First-principles data

At the HSE06+D3 level, ordered CdSe$_{0.8}$S$_{0.2}$ in P3m1 shows an atomic volume of 27.1 Å3/atom.
According to r2SCAN+rVV10, GdLu$_2$Al$_5$O$_{12}$ in I$\bar{4}$2d has an atomic volume of 10.6 Å3/atom.
At the r2SCAN meta-GGA level, Ba$_5$Al$_{12}$SnO$_{24}$ in P3 shows an atomic volume of 14.9 Å3/atom.
At the r2SCAN meta-GGA level, CsSc7Ir4Pt4Al3Te2 in Pmmm shows an atomic volume of 20.4 Å3/atom.
According to r2SCAN+rVV10, CoTa2Te6 in C2/m has an atomic volume of 27.2 Å3/atom.
According to r2SCAN meta-GGA, Ba$_3$Ag$_2$O$_5$ in Cmcm has an atomic volume of 17.7 Å3/atom.
At the r2SCAN meta-GGA level, TlB$_2$C$_6$ in P6/mmm shows an atomic volume of 14.2 Å3/atom.
At the r2SCAN+D4 level, Cu2HfI6 in C2/m shows an atomic volume of 35.4 Å3/atom.
According to HSE06 hybrid DFT, Be2SeS in P63mc has an atomic volume of 15.7 Å3/atom.
At the HSE06 hybrid DFT level, Lu$_3$GeV$_7$WO$_{24}$ in P1 shows an atomic volume of 11.6 Å3/atom.
At the r2SCAN+rVV10 level, TlSc$_3$S$_5$ in Pnma shows an atomic volume of 22.7 Å3/atom.
At the r2SCAN meta-GGA level, Mg$_8$Si$_7$PoF$_{48}$ in R$\bar{3}$ shows an atomic volume of 11.6 Å3/atom.
According to r2SCAN meta-GGA, Ti8Mo3N12 in C2/m has an atomic volume of 9.8 Å3/atom.
At the r2SCAN+rVV10 level, Sr$_3$SnSe$_3$S in R3m shows an atomic volume of 29.2 Å3/atom.
At the r2SCAN meta-GGA level, Ba$_3$Ir$_2$Ga$_3$ in Cmcm shows an atomic volume of 27.0 Å3/atom.
According to r2SCAN meta-GGA, SrCaAlTaO6 in Pc has an atomic volume of 11.5 Å3/atom.
According to r2SCAN meta-GGA, Zr$_4$N$_5$ in I4 has an atomic volume of 13.1 Å3/atom.
According to r2SCANh, ReIn7Ga24P32 in P-43m has an atomic volume of 21.3 Å3/atom.
At the r2SCAN meta-GGA level, Na$_2$ThMoO$_6$ in Cmc2$_1$ shows an atomic volume of 15.0 Å3/atom.
According to HSE06 hybrid DFT, pyrochlore Lu$_2$Ti$_2$O$_7$ in Fd$\bar{3}$m has an atomic volume of 11.3 Å3/atom.
At the HSEsol level, Al$_{31}$Bi$_2$Sb$_{15}$As$_{16}$ in P1 shows an atomic volume of 25.8 Å3/atom.
At the r2SCAN meta-GGA level, MgPtMoO$_6$ in P$\bar{4}$2$_1$m shows an atomic volume of 10.9 Å3/atom.
At the r2SCAN meta-GGA level, InV$_3$O$_9$ in P$\bar{6}$c2 shows an atomic volume of 19.0 Å3/atom.
At the r2SCAN+rVV10 level, Na$_{12}$Cd$_6$Te$_{11}$ in Cm shows an atomic volume of 31.0 Å3/atom.
At the r2SCAN+rVV10 level, Ru$_3$GaAs$_2$ in Pnma shows an atomic volume of 14.7 Å3/atom.
According to HSE06 hybrid DFT, AlCrO$_3$ in R32 has an atomic volume of 9.0 Å3/atom.
According to r2SCAN meta-GGA, Mg$_3$Al$_6$Si$_2$C$_8$ in P2$_1$/c has an atomic volume of 11.1 Å3/atom.
At the HSE06 hybrid DFT level, Ti$_3$GeO$_8$ in C2/m shows an atomic volume of 11.1 Å3/atom.
At the DFT (PBEsol) level, AlTiCS$_2$ in Cmcm shows an atomic volume of 19.6 Å3/atom.
At the r2SCAN meta-GGA level, La$_{11}$Cr$_4$ThN$_{20}$ in Cm shows an atomic volume of 14.7 Å3/atom.
At the r2SCAN meta-GGA level, LiSrCo25Ni15Al4B12 in R3m shows an atomic volume of 9.9 Å3/atom.
At the DFT (PBEsol) level, PaVO$_5$ in Pbcm shows an atomic volume of 13.3 Å3/atom.